Computed values

1. transition state of the gas-phase ligand exchange Ru(C2H5)Cp(CO)2 + TiCl4 → RuCpCl(CO)2 + Ti(C2H5)Cl3, on the singlet potential energy surface: ωB97X-D3(BJ) r_Ti–C (forming bond) 2.11 Å, Mayer's bond order for the nascent titanium-carbon bond 0.98
2. amorphous InGaZnO_x (In/Ga/Zn molar ratio 1/1/4), O atom (bonded to 1 In and 2 Zn at 1.89 to 2.09 Å), pristine, quenched model 5: HSE06 on r²SCAN geometries (remark: such values missed their lab check; a learned potential made the glass) ¹⁷O QCC (C_Q) 2.27 MHz
3. beta-Ga2O3, sulfur-beryllium pair (SO–BeGa), charge 0, spin 1/2, on the Ga site with 4 O at a mean 1.84 Å and the O site with 3 Ga at a mean 1.91 Å, about Cs symmetry, nucleus: O with 3 Ga at 1.84 to 1.95 Å, 2.89 Å from the atom with the most spin, mean of 2 alike: HSE (remark: this charge is never the stable one) local p-channel spin population (PAW-sphere projection) 0.033 electrons
4. gas-phase dissociation SiF3(OtBu) → SiF2(OtBu) + F: CCSD(T)//ωB97X-D3(BJ) (remark: not checked against measurements) bond dissociation energy at 0 K 7.12 eV
5. Ge(100)-(2×1), with one OH and one H on each dimer, and every OH on the same side of the row, surface O atom (bonded to Ge, and to Zr of the adsorbate; 0.1 Å above the adsorbate-free surface's top heavy atom) beside the adsorbed product of the step O-H* + ZrCl4 → O-ZrCl3* + HCl, coverage 0.78 per nm²: HSE06 ΔSCF on r²SCAN+rVV10 geometries (remark: its lab check passed, but had no case like this; the product may have lower forms) BE(O 1s) relative to E_vac of the surface prior to adsorption (single-line experimental calibration) 535.15 eV
6. Hf2Si2O5N2 glass, one Ar atom, lowest-energy solute site in one amorphous cell, centred 2.55 Å from the nearest atom of the solute-free host, minimum solute–host separation r(Ar–O) = 2.77 Å: PBE0-D3(BJ) on r²SCAN+rVV10 geometries (remark: not checked against measurements; a learned potential made the glass) energy of solution from the gas phase (negative if energetically favourable) 0.94 eV
7. (101) surface of α-cristobalite SiO2 with a single-silanol density of 4.9 nm⁻², Br atom (in a molecule with no bond to the surface; bonded to 3 F) of intact adsorbed BrF3, adsorbate coverage of 0.61 per nm²: r²SCAN on r²SCAN+rVV10 geometries (remark: less sure, as electrons probably drifted into a level that the hole pulls down) Bader atomic charge q(Br) in the core-hole final state, hole charge counted 1.64 e, extra electrons in the adsorbate's Bader volumes with the core hole relative to the ground state (overestimate of charge transfer) 0.34
8. amorphous In-Ga oxide (In:Ga = 3:1), H atom (of a hydroxyl; nearest O at 1.028 and 1.59 Å; its O has In at 2.15 Å (which has 3 O), In at 2.20 Å (6 O)) at interstitial H (charge -1; as a hydroxyl; nearest metals In at 2.6 Å, In at 2.6 Å, In at 2.9 Å, In at 3.2 Å and In at 3.5 Å): r²SCAN (remark: such values missed their lab check, which had only other elements; a learned potential made the glass; metals trap two of the electrons, and in HSE06 such forms are almost never as stable as charge +1) ²H C_Q 0.143 MHz, electric-field-gradient (EFG) asymmetry η 0.19
9. NbAl3 [#139], vacancy-mediated nickel diffusion, substitutional on the Al site, paired with V_Al: optB86b-vdW on r²SCAN geometries (remark: not checked against measurements) solute–vacancy binding enthalpy at 0 K (positive when the pair is bound) -0.21 eV
10. a-Ga-Zn-O (cation ratio Ga:Zn = 1:5), O atom (of a hydroxyl; neighbours Zn at 2.05 Å (which has 4 O), Zn at 2.13 Å (4 O), Zn at 2.47 Å (5 O); H at 0.965 Å; 0.97 Å from the defect) at interstitial H (charge -1; as a hydroxyl; nearest metals Zn at 2.4 Å, Zn at 2.6 Å, Zn at 2.7 Å, Zn at 2.7 Å and Zn at 2.7 Å): LAK on r²SCAN geometries (remark: such values missed their lab check; a learned potential made the glass; metals trap two of the electrons, and in HSE06 such forms are almost never as stable as charge +1; includes a lasting rearrangement of the glass) ¹⁷O QCC (C_Q) -7.33 MHz, electric-field-gradient (EFG) asymmetry η 0.42
11. a single Ta adatom at a B step (with a triangular microfacet) of Ru(0001): r²SCAN+rVV10 (remark: this method missed its lab check on metal adatoms; the slab's magnetism may be an artefact) step-foot adsorption energy, E_ads = E(slab+atom) − E(slab) − E(atom) -8.610 eV
12. substitutional F on the O site in amorphous In-Zn-O (In:Zn = 1:3), site: O, original neighbors: In 2.08 Å, In 2.11 Å, Zn 2.15 Å, In 2.35 Å: HSE06 (relaxed in HSE06) (remark: a learned potential made the glass; not checked against measurements; one site in one model) Fermi level, counted upwards from the conduction band minimum, at which the ion takes two electrons and parts into a neutral O vacancy and a distant ion (charge +1) 0.56 eV
13. hydroxylated α-Al2O3(0001), with 15.3 bridging OH per nm², reaction O-H* + AlMeCl2 → O-AlCl2* + CH4 (first ligand exchange), 1.37 nm² cell: r²SCAN+rVV10 change in zero-point energy from the adsorbed initial state to the transition state -0.13 eV, zero-point vibrational energy (ZPVE) correction to the transition state energy with respect to the isolated reactants -0.07 eV, ZPE correction to E_ads (before reaction) 0.07 eV, zero-point energy correction to the reaction energy (separated reactants to separated products) -0.01 eV
14. the reaction Mo(PF3)* → Mo* + PF3* on Si-terminated hexagonal MoSi2(10-11): rev-vdW-DF2 (remark: this method puts whole depositions too far uphill) reaction energy E_rxn, non-interacting separate adsorbates 0.19 eV
15. Ir(111)-(2×2)-O (θ = 1/4, fcc sites), N atom (in C3H9AlN; bonded to 3 C and Al) of reacted AlH3(NMe3) (split into C3H11AlN (on Ir and O) and H (on Ir)), adsorbate coverage of 0.98 per nm²: r²SCAN on r²SCAN+rVV10 geometries (remark: other products may be lower) ground-state QTAIM charge of N -1.30 e
16. amorphous InGaZnO_x (In/Ga/Zn molar ratio 1/3/2), Ga atom (neighbours O at 1.86, 1.87 and 1.89 Å; H at 1.53 Å; nearest metal Zn at 2.86 Å; 1.53 Å from the defect) at an O vacancy holding one H (charge -1; as H on metal; the missing O was bonded to 2 Ga and 1 Zn; nearest metals Ga at 1.6 Å, Zn at 1.7 Å, Ga at 1.9 Å, Ga at 2.9 Å and Zn at 3.4 Å): HSE06 ΔSCF on r²SCAN geometries (remark: not checked against measurements; a learned potential made the glass; it may ionize in a larger cell; metals trap two of the electrons, and in HSE06 such forms are almost never as stable as charge +1; without the cell's charged background, about 0.2 eV higher per unit of positive charge) Ga 2p XPS binding energy shift vs. the mean over Ga atoms in the defect-free film -0.33 eV
17. Si0.5Ge0.5(100)-(2×1) with one H on each dimer atom, then O added at 6.5 per nm², recoil ejection of SiO from the surface, single trajectory, E_recoil = 17.73 eV, SiO with its bridging ligands kicked collectively along the outward normal, 1 Si–Ge + 2 Si–O + 1 O–Si bonds to the surface, Si depth 2.45 Å below the top atom, cell area 1.22 nm², 0 K: r²SCAN molecular dynamics pull-back force on SiO at 80.94 fs 0.76 eV/Å, pull-back force on SiO at 103.4 fs 0.02 eV/Å, pull-back force on SiO at 125.9 fs -0.13 eV/Å
18. EtSH adsorbed on bare zinc-blende ZnS(110), associative (non-dissociative) adsorption at 0.82 nm⁻²: r²SCAN+rVV10 (remark: this method missed its lab check) binding energy to the surface (negative if bound) -1.05 eV
19. hydroxylated hexagonal La2O3(0001), with 10.0 OH per nm², surface O atom (bonded to O and 5 La; 3.5 Å below the adsorbate-free surface's top heavy atom) beside reacted F2 (split into 2 × F (on La)), coverage 0.83 per nm²: HSE06 ΔSCF on r²SCAN+rVV10 geometries (remark: its lab check passed, but had no case like this; one of several forms of this termination; the surface is metastable, as it has a lower form; other products may be lower; a little less sure, as it converged slowly) BE(O 1s) relative to E_vac of the surface prior to adsorption (single-line experimental calibration) 535.17 eV
20. gas-phase ligand exchange Rh(C2H4)2(acac) + Si2H6 → RhH(C2H4)2 + CH3C(O)CHC(CH3)OSiH2SiH3, acac: acetylacetonate: transition-state theory with Eckart tunneling on ωB97M-V//ωB97X-D3(BJ) (remark: not checked against measurements) common logarithm of the high-pressure limiting rate coefficient in cm³ molecule⁻¹ s⁻¹ at 100 °C -26.8, common logarithm of the high-pressure limiting rate coefficient in cm³ molecule⁻¹ s⁻¹ at 200 °C -24.2, common logarithm of the high-pressure limiting rate coefficient in cm³ molecule⁻¹ s⁻¹ at 300 °C -22.6, common logarithm of the high-pressure limiting rate coefficient in cm³ molecule⁻¹ s⁻¹ at 400 °C -21.4
21. cubic Sc2O3 [Ia-3], Ir on Sc's site, on the 8a site with 6 O neighbours at a mean 2.12 Å: r²SCAN shortest Ir–O separation, defect charge +3 1.95 Å, displacement of Ir from the lattice site in charge state +3 0.00 Å, shortest Ir–O separation, defect charge +1 2.03 Å, displacement of Ir from the lattice site in charge state +1 0.00 Å, shortest Ir–O separation, defect charge -3 1.99 Å, displacement of Ir from the lattice site in charge state -3 1.19 Å
22. gaseous NbCl5(py), name: pentachloro(pyridine)niobium: G0W0@ωB97X-D3(BJ)//ωB97X-D3(BJ) (remark: not checked against measurements) negative of the energy of occupied level 7 relative to vacuum, counted from the highest, degenerate levels grouped 11.5 eV, negative of the energy of occupied level 8 relative to vacuum, counted from the highest, degenerate levels grouped 12.3 eV, negative of the energy of occupied level 9 relative to vacuum, counted from the highest, degenerate levels grouped 12.4 eV, negative of the energy of occupied level 10 relative to vacuum, counted from the highest, degenerate levels grouped 12.9 eV, negative of the energy of occupied level 11 relative to vacuum, counted from the highest, degenerate levels grouped 13.2 eV, negative of the energy of occupied level 12 relative to vacuum, counted from the highest, degenerate levels grouped 13.7 eV
23. intergranular diffusion of Br along the Σ5 (310)[001] symmetrical tilt boundary in fcc Rh: GGA-PBEsol (remark: the same calculation in r2SCAN missed its lab check) Br_Rh–V_Rh pair migration barrier along [001] 1.63 eV, Br_Rh–V_Rh pair migration barrier along [1-30] 1.56 eV, Em(Br_i) along [001], interstitial or interstitialcy 1.01 eV, Em(Br_i) along [1-30], interstitial or interstitialcy 0.99 eV
24. amorphous InGaZnO_x (In/Ga/Zn molar ratio 2/3/1), Ga atom (bonded to 4 O; 3.98 Å from the defect) at interstitial H (charge -1; as H on metal; nearest metals In at 1.7 Å, Zn at 2.7 Å, Zn at 2.9 Å, Ga at 3.3 Å and Ga at 3.8 Å): r²SCAN (remark: such values missed their lab check; a learned potential made the glass; usually not the lowest form at this charge; includes a lasting rearrangement of the glass) ⁷¹Ga quadrupolar coupling constant C_Q -9.0 MHz, electric-field-gradient (EFG) asymmetry η 0.47